formula  symmetry  functional  result
ordered In₀.₈Ga₀.₂As  Imm2, No. 44  the study of doping limits (r2SCAN+rVV10, against HSE06's band edges)  p-type doping limit above the valence-band top -0.63 eV; n-type doping limit below the conduction-band bottom -0.99 eV
Na₇InCl₈  P4/mmm, No. 123  the study of doping limits (r2SCAN+rVV10, against HSE06's band edges)  p-type doping limit above the valence-band top -0.03 eV; n-type doping limit below the conduction-band bottom 3.08 eV
Bi₁₄Mo₅O₃₆  C2, No. 5  the study of doping limits (r2SCAN, against HSE06's band edges)  p-type doping limit above the valence-band top 1.65 eV
LiAl₅Te₈  P-42m, No. 111  the study of doping limits (r2SCAN, against HSE06's band edges)  p-type doping limit above the valence-band top 0.36 eV; n-type doping limit below the conduction-band bottom 0.49 eV; lower doping limit 0.36 eV
KLa₄P₃Te₂  R-3m, No. 166  the study of doping limits (r2SCAN, against HSE06's band edges)  p-type doping limit above the valence-band top 0.47 eV; n-type doping limit below the conduction-band bottom -1.31 eV
In₃BO₆  Pnma, No. 62  the study of doping limits (r2SCAN, against HSE06's band edges)  p-type doping limit above the valence-band top 1.00 eV; n-type doping limit below the conduction-band bottom -0.95 eV
KMgP  P4/nmm, No. 129  the study of doping limits (r2SCAN, against HSE06's band edges)  p-type doping limit above the valence-band top -0.28 eV; n-type doping limit below the conduction-band bottom 0.03 eV; higher doping limit 0.03 eV
Li₂MgSiTe₂Se₂  P1, No. 1  the study of doping limits (r2SCAN+rVV10, against HSE06's band edges)  p-type doping limit above the valence-band top 0.74 eV; n-type doping limit below the conduction-band bottom 1.50 eV; lower doping limit 0.74 eV
Sm₄Cd₂PdPtO₁₂  P-1, No. 2  the study of doping limits (r2SCAN, against HSE06's band edges)  p-type doping limit above the valence-band top 0.72 eV; n-type doping limit below the conduction-band bottom 1.02 eV; lower doping limit 0.72 eV
BaAc4P4S  I4/m  the study of doping limits (r2SCAN, against HSE06's band edges)  p-type doping limit above the valence-band top 0.74 eV; n-type doping limit below the conduction-band bottom -0.57 eV
CaMgSe₂  R-3m, No. 166  the study of doping limits (r2SCAN, against HSE06's band edges)  p-type doping limit above the valence-band top -0.26 eV; n-type doping limit below the conduction-band bottom 0.43 eV
Rb₂As₂P  Fmmm, No. 69  the study of doping limits (r2SCAN+rVV10, against HSE06's band edges)  p-type doping limit above the valence-band top -0.46 eV; n-type doping limit below the conduction-band bottom -0.47 eV
YICl₂  Cmcm, No. 63  the study of doping limits (r2SCAN+rVV10, against HSE06's band edges)  p-type doping limit above the valence-band top 0.64 eV; n-type doping limit below the conduction-band bottom -0.82 eV
Mg₃HgSn₄As₈  P-4, No. 81  the study of doping limits (r2SCAN, against HSE06's band edges)  p-type doping limit above the valence-band top 0.43 eV; n-type doping limit below the conduction-band bottom -0.57 eV
β-tin selenide  -  the study of doping limits (r2SCAN+rVV10, against HSE06's band edges)  p-type doping limit above the valence-band top -0.54 eV
Cd₄Te₂SeS  Pm, No. 6  the study of doping limits (r2SCAN+rVV10, against HSE06's band edges)  p-type doping limit above the valence-band top -0.49 eV; n-type doping limit below the conduction-band bottom -0.81 eV
FeSi-type osmium monosilicide  P2₁3, No. 198  the study of doping limits (r2SCAN, against HSE06's band edges)  p-type doping limit above the valence-band top -0.85 eV; n-type doping limit below the conduction-band bottom 0.36 eV
AgCuMg₄In₂S₈  Pm, No. 6  the study of doping limits (r2SCAN, against HSE06's band edges)  p-type doping limit above the valence-band top 0.93 eV; n-type doping limit below the conduction-band bottom 0.64 eV; lower doping limit 0.64 eV
zinc silicon arsenide  Pna2₁, No. 33  the study of doping limits (r2SCAN, against HSE06's band edges)  p-type doping limit above the valence-band top -0.45 eV; n-type doping limit below the conduction-band bottom 0.46 eV
ordered CaSe₀.₅S₀.₅  R3m, No. 160  the study of doping limits (r2SCAN+rVV10, against HSE06's band edges)  p-type doping limit above the valence-band top -0.60 eV; n-type doping limit below the conduction-band bottom -1.16 eV; higher doping limit -0.60 eV
GeNb₂Te₄  P2₁/c, No. 14  the study of doping limits (r2SCAN+rVV10, against HSE06's band edges)  p-type doping limit above the valence-band top -1.12 eV; n-type doping limit below the conduction-band bottom -0.61 eV
ZnAlPSe  R3m, No. 160  the study of doping limits (r2SCAN+rVV10, against HSE06's band edges)  p-type doping limit above the valence-band top 0.82 eV; n-type doping limit below the conduction-band bottom 0.65 eV; lower doping limit 0.65 eV
CdZnSeS  Pmc2₁, No. 26  the study of doping limits (r2SCAN+rVV10, against HSE06's band edges)  p-type doping limit above the valence-band top -0.32 eV; n-type doping limit below the conduction-band bottom -0.33 eV; higher doping limit -0.32 eV
α-bismuth oxide  -  the study of doping limits (r2SCAN, against HSE06's band edges)  p-type doping limit above the valence-band top 0.87 eV; n-type doping limit below the conduction-band bottom 0.72 eV